Computed values

DFT-r2SCAN run on LiGdS2 (R-3m) finished: electron mass m* in the basal (ab) plane = 0.55 m₀, electron effective mass along [001] = 0.61 m₀
r²SCAN+rVV10 shifted to the HSE06 gap run on Rb2TiI2Cl4 (I4/mmm) finished: calculated E_onset − E_g = 0.09 eV, threshold energy for direct absorption of 10 per micrometer = 2.70 eV, absorption coefficient at 589 nm from direct transitions = 0.00 per μm, theoretical maximum power conversion efficiency of a 0.5 μm thick solar cell from direct absorption = 12.2 %